Within rev-vdW-DF2, the reaction WO2Cl2* → WOCl2* + O* on Si-terminated tetragonal WSi2(112) (remark: this method puts whole depositions too far uphill; the surface itself rearranges) is found to have a ΔrE for separately adsorbed species of 0.21 eV.
Within optB88-vdW//r2SCAN+rVV10, the reaction RuCpEt(CO)2 → Ru(C5H5)Et(CO)* + CO (RuCpEt(CO)2 = dicarbonyl(cyclopentadienyl)(ethyl)ruthenium) at a full inhibitor layer of (dimethylamino)trimethylsilane (bound by SiMe3(NMe2) + H* → SiC3H9* + C2H7N; 0.7 per nm²) on methylated amorphous SiO2 with 2.8 Si-CH3/nm² and 1.4 OH/nm² (model of SiOCH) (1.45 nm² of surface per supercell) (remark: not checked against measurements; one patch of a glass that a learned potential made; the separated products may be too high; the slab may have a lower form) is found to have a reaction energy from the separated reactants to the separated products of 1.52 eV.